First-principles data

## Pb2Zn5S5Te2 (R3m)
PET-OMat-S (machine-learned potential) results
volume per atom: 27 Å³ per atom

## AuGeTe4 (C2/m), +1.2% biaxial strain in the (010) plane
rev-vdW-DF2 results
volume per atom: 28 Å³ per atom